Calculated properties

crystal	space group	system	method	remark	result
hydrogen-free a-SiOC containing 9 at.% carbon (Si42C10O64 cell)	-	reaction Si-O + NH3 → Si-NH2 + H-O of one molecule with one Si-O bond, at one 1.68 Å bond picked for a low transition state and for a low product, with the attacked Si bonded to 3 O and 1 C, and the leaving O to 2 Si at an angle of 125° to the bond	r²SCAN on r²SCAN+rVV10 geometries	barely checked against measurements; the glass is a bond-switching model; probably about 0.2 eV too low, to judge by coupled cluster on molecules	transition state energy ETS (referenced to the free gas and pristine glass) -0.11 eV; activation energy Ea from the lowest-energy pre-reaction state at the bond 0.53 eV
manganese at the Σ9 (221)[1-10] symmetric tilt grain boundary in fcc copper	-	one solute atom per 0.77 nm²	r2SCAN	not checked against measurements	surface binding energy of the solute relative to a substitutional site in bulk Cu, negative for binding, at the most stable site on either fracture surface -0.16 eV
hydroxylated β-Ga2O3(010), with 5.8 terminal OH and 5.8 bridging OH per nm²	-	-	HSE06//r²SCAN+rVV10	a thin slab's edges, which may be those of its other face	valence band edge energy on the absolute vacuum scale -7.78 eV; conduction band minimum relative to the vacuum level -3.09 eV
TiF4 adsorbed on Si-terminated C54-TiSi2(111)	-	-	optB88-vdW//rev-vdW-DF2	the same calculation in rev-vdW-DF2 missed its lab check	Ead (negative = bound) -0.31 eV; formation energy referenced to solid Ti and gas-phase HF and H2 -6.29 eV
wurtzite Al0.75Sc0.25N with P on 4.17% of the anion sites	-	stress-free, one quasi-random Al36Sc12P2N46 cell, single domain	PBEsol	the same calculation in r2SCAN+rVV10 missed its lab check	piezoelectric modulus d33 14.2 pm/V; piezoelectric modulus d31 -5.3 pm/V; piezoelectric modulus d15 -2.9 pm/V; effective d33,f of a film clamped by its substrate, along c 8.98 pm/V
β-Si3N4(0001) surface bearing 6.0 NH2 and 6.0 NH per nm², with adsorbed Si2H6	-	coverage 0.67 per nm², intact	ωB97M-V//r²SCAN+rVV10	not checked against measurements	energy of adsorption, negative when adsorption is favorable -0.42 eV
pristine W(110)	-	MoCl5 adsorbed on a full inhibitor layer of trichloro(propyl)silane (bound by Si(nPr)Cl3 → SiC3H7* + 3 Cl*; 1.3 per nm²), less one molecule per cell,, 1.48 nm² cell, gas at 10 Pa	transition-state theory on r²SCAN+rVV10	not checked against measurements; the inhibitors move aside, over an unknown barrier; with estimated vibrations	log10 of the equilibrium fractional coverage by the intact molecule at 400 °C, ignoring reactions 0.0
low quartz (SiO2)	-	Al_Si–H_i pair, charge -1, spin 1/2, about C1 symmetry, nucleus: O with 1 Si at 1.57 Å and 1 Al at 1.73 Å, 2.42 Å from the atom with the most spin	r²SCAN on HSE06 geometries	this charge is never the stable one	eQV_zz/h at the ¹⁷O nucleus -3.45 MHz; site spin magnetisation (Voronoi-cell integration) 0.032 electrons
diamond cubic Si	-	Fe_Si, charge 0, spin 2, about Cs symmetry, nucleus: Si with 4 Si at 2.35 to 2.36 Å, 5.94 Å from the atom with the most spin, mean of 2 alike	PBEsol on HSE06 geometries	not a gapped ground state in this method	site spin magnetisation (Voronoi-cell integration) 0.022 electrons
amorphous mixed oxide of indium, gallium and zinc in the atomic proportions 4:1:1	-	O atom (neighbours Zn at 1.96 Å (which has 4 O), In at 2.02 Å (5 O), In at 2.12 Å (6 O)), defect-free, quenched sample 2, 1 eV broadening, energy scale calibrated to ZnO's measured peak	r²SCAN with half a core hole	not checked against measurements; a learned potential made the glass	oxygen K-edge photoabsorption cross section at peak 1 of 3 1.18 Mb; O K-edge XAS intensity at the top of peak 2 of 3 (as a cross section) 0.61 Mb; σ_abs at the 3rd of 3 O K-edge peaks 0.74 Mb
gas-phase reaction Al(CH3CH(CH2)CH3)2(acac) → AlH(CH3CH(CH2)CH3)(acac) + CH3C(CH2)CH3	-	acac: acetylacetonate	optB88-vdW//PBE0-D3(BJ)	the same calculation in ωB97M-V missed its lab check on main-group barriers	Eyring activation enthalpy at 298 K (single step) 178.2 kJ/mol
adsorbed CH3CHC on the Si-terminated (011) facet of PtSi (axes chosen so that b < a < c)	-	-	RPBE//rev-vdW-DF2	the same calculation in rev-vdW-DF2 missed its lab check; the surface itself rearranges	formation energy relative to CH4(g) and H2(g) 4.02 eV
an adlayer of atomic N on Si-terminated NiSi2(111)	-	1.15 nm² cell	r²SCAN+rVV10//rev-vdW-DF2	not checked against measurements; the surface itself rearranges; lies above a mixture of thinner and denser layers in rev-vdW-DF2; may be far too high, as forms that rebuild the surface were set aside	mean formation energy per adsorbate at 3.5 per nm², against N2(g) 0.18 eV; mean formation energy per adsorbate at 7.8 per nm², against N2(g) -0.16 eV
the gas-phase reaction Sc(iBu)3 → ScH(iBu)2 + Me2C=CH2	-	-	transition-state theory on PBE0-D3(BJ)	not checked against measurements; the saddle lies below the separated products	log10 k_uni (s⁻¹) in the high-pressure limit at 200 °C 5.6; log10 k_uni (s⁻¹) in the high-pressure limit at 300 °C 6.9; log10 k_uni (s⁻¹) in the high-pressure limit at 400 °C 7.9
the gas-phase reaction AlH3(NMe3) → AlH3 + NMe3	-	-	r²SCAN-D4//PBE0-D3(BJ)	this method missed its lab check	bond dissociation enthalpy at 298 K 139.1 kJ/mol
Ru_2/θ-TaN(0001):NH (1 ML, on the next N sites)	-	lowest form found, unreacted with the surface	RPBE	the same calculation in r2SCAN+rVV10 missed its lab check; rests on an intact structure that is metastable against reacting with the surface; an idealized termination	cluster binding energy per atom vs. separated adatoms on the surface (positive = bound) 0.58 eV; ΔE for detaching one adatom to infinite separation on the surface 1.16 eV; E/atom above the bulk metal 3.58 eV; per-atom atomisation energy of the adsorbed cluster into gas-phase atoms, leaving the clean slab 2.39 eV
underdense amorphous InGaZnO4 of density 4.75 g/cm³	-	Zn atom (neighbours O at 1.90, 1.94, 1.95 and 2.25 Å; nearest metal Ga at 3.06 Å; 2.4 Å from the defect) at interstitial H (charge +1; as a hydroxyl; nearest metals Zn at 2.4 Å, Zn at 2.4 Å, Ga at 2.7 Å, In at 2.9 Å and Zn at 3.4 Å)	r2SCAN	such values missed their lab check; a learned potential made the glass	C_Q (e²qQ/h) of ⁶⁷Zn 27.7 MHz; ηQ 0.41
CHC(CH)NCH* → CHCCH* + HCN* on Si-terminated CoSi2(111)	-	-	rev-vdW-DF2	not checked against measurements	surface reaction energy ΔE, each adsorbate in its own cell 0.17 eV
CH3OH on Mo(111)	-	-	detailed balance with unit sticking on r²SCAN+rVV10//rev-vdW-DF2	the same calculation in rev-vdW-DF2 missed its lab check on binding energies	log10 of the desorption rate constant in s⁻¹ at 200 °C 5.5; log10 of the desorption rate constant in s⁻¹ at 300 °C 7.3; log10 of the desorption rate constant in s⁻¹ at 400 °C 8.5
Si-terminated NbSi2(10-12) with an adlayer of NH	-	1.53 nm² cell	r²SCAN+rVV10//rev-vdW-DF2	not checked against measurements; the surface itself rearranges	E_form per adsorbate (mean, 16.3 nm⁻², reference states NH3(g), H2(g)) -0.42 eV; E_form per adsorbate (mean, 17.6 nm⁻², reference states NH3(g), H2(g)) -0.30 eV
Zn(C2H5)(acac)* → Zn(C2H5)* + acac* on Ni(111)	-	acac: acetylacetonate	harmonic transition-state theory on rev-vdW-DF2	this method missed its lab check on barriers; no saddle was found on the path	log10(k1/s⁻¹), forward step, T = 200 °C 12.8; log10(k1/s⁻¹), forward step, T = 300 °C 13.0; log10(k1/s⁻¹), forward step, T = 400 °C 13.1; log10 of the reverse reaction rate per site in s⁻¹ at unit coverages and 300 °C 11.8; log10 of the reactive sticking coefficient at 300 °C 0.0
rupture of the Si–N linkage of the Si(NH2)2-NH moiety in a ring-shaped silicon nitride model cluster, Si(NH2)2NH(SiH2NH), by H3PO4 in water	-	3 further explicit waters, etchant at 1 mol/L, associative path	ωB97M-V/SMD//B3LYP-D4	this method missed its lab check; in ωB97M-V/SMD it lies below a neighboring minimum, so is no barrier from that side	ΔG(TS2, 2 H transfers) vs. separated reactants at 25 °C -34.0 kJ/mol
surface reaction NH3* → NH2* + H* on the Si-terminated MnP-type RhSi(011) surface (axes b < a < c)	-	-	rev-vdW-DF2	not checked against measurements	surface reaction energy ΔE, each adsorbate in its own cell -0.02 eV
amorphous In-Ga-Zn oxide (In:Ga:Zn = 1:2:1)	-	O atom (bonded to 1 In and 2 Ga at 1.83 to 2.32 Å), defect-free, quenched sample 4	LAK on r²SCAN geometries	such values missed their lab check; a learned potential made the glass	¹⁷O NMR quadrupolar coupling parameter C_Q 6.00 MHz
dissociative ionization of gas-phase C2H3 by electron impact to give CH2C⁺ + H + 2e⁻	-	parent molecule: vinyl radical	B2GP-PLYP-D3(BJ)//ωB97X-D3(BJ)	not checked against measurements	thermodynamic energy threshold E_thr at 0 K 14.62 eV
CuAu-I ordered In0.5Ga0.5As	P-4m2	V_Ga–H_i pair, In and Ga in alternate (001) planes (the real alloy is mostly random), charge -2, atom: As with 1 Ga at 2.42 Å and 2 In at 2.60 Å, 2.3 Å from the defect	r²SCAN ΔSCF	such values missed their lab check; one k-point can split like atoms by about 0.3 eV	As 3d core-electron binding energy shift (ΔCEBE) relative to the pristine lattice -0.99 eV; As 3d initial-state CLS vs. defect-free bulk -0.97 eV; final-state contribution to the As 3d core-level shift relative to the perfect crystal -0.02 eV
lone S adatom on free-standing Cairo-pentagonal monolayer PdS2	-	-	HSE06	such values missed their lab check	(1-/0) CTL above the VBM 2.57 eV; (1-/0) CTL below the CBM -0.39 eV; (0/-1) charge transition level relative to the vacuum level -3.63 eV
CO on Rh(111)	-	-	RPBE//rev-vdW-DF2	the same calculation in rev-vdW-DF2 missed its lab check	Ead (negative = bound) -1.58 eV; reaction energy to form it from the gases CH4, H2O and H2 1.13 eV
the reaction PF* → F* + P* on Ni-terminated δ-Ni2Si(100) (axes b < a < c)	-	-	harmonic transition-state theory on rev-vdW-DF2	this method missed its lab check on barriers	log10(k1/s⁻¹), forward step, T = 200 °C 6.1; log10(k1/s⁻¹), forward step, T = 300 °C 7.2; log10(k1/s⁻¹), forward step, T = 400 °C 8.0
gaseous Co(SiH3)(CO)3	-	name: tricarbonyl(silyl)cobalt	ωB97M-V//ωB97X-D3(BJ)	-	multiplicity of the electronic ground state 1
the aqueous reaction H3PO4 + Zn(OH)(OGa(OH)2(H2O))(H2O)2 → P(O)(OH)2(OGa(OH)2(H2O)) + Zn(OH)2(H2O)2	-	undissociated molecules at 1 mol/L in pure water, no explicit solvent	LC-ωPBE-D3(BJ)/SMD//B3LYP-D4	checked against only a few measurements	reaction Gibbs energy ΔrG at 25 °C 28.9 kJ/mol
the gas-phase reaction Zr(MeCp)2Me(OMe) + HF → Zr(MeCp)2MeF + MeOH	-	-	PBE0-D3(BJ)	-	modulus of the imaginary harmonic frequency of the transition structure 173 cm-1; transition-state F-H bond length (bond being broken) 1.064 Å; transition-state Zr-O bond length (bond being broken) 2.105 Å; r‡(O···H), forming 1.275 Å; r‡(Zr···F), forming 2.581 Å